Within LAK on r²SCAN geometries, an O atom (bonded to 3 In and 1 Zn; 3.15 Å from the defect) at an O vacancy holding one H (charge -1; as H on metal; the missing O was bonded to 3 In and 1 Zn; nearest metals Zn at 2.1 Å, In at 2.3 Å, In at 2.5 Å, In at 2.5 Å and In at 2.8 Å) in low-density amorphous InGaZnO4 (5.53 g/cm³) (remark: such values missed their lab check; a learned potential made the glass; it may ionize in a larger cell; metals trap two of the electrons, and in HSE06 such forms are almost never as stable as charge +1) is found to have a ¹⁷O QCC (C_Q) of -2.24 MHz. Within HSE06 on r²SCAN geometries, an O atom (bonded to 3 In and 1 Zn; 3.44 Å from the defect) at interstitial H (charge +1; as a hydroxyl; nearest metals In at 2.6 Å, In at 2.7 Å, In at 2.8 Å, In at 2.9 Å and In at 3.0 Å) in amorphous In-Zn oxide (In:Zn = 5:1) (remark: such values missed their lab check; a learned potential made the glass) is found to have a ¹⁷O QCC (C_Q) of 3.08 MHz.